crystal & symmetry & method & result \\
\hline
AgCuHgGeTe4 & I-4, tetragonal & r2SCANh & net magnetization 0.00 μ_B/atom \\
Fe4Co3 & R-3m, rhombohedral & r2SCAN, at 300 K with vibrations & V(300 K) from r2SCAN with phonon contributions 11.50 Å3/atom \\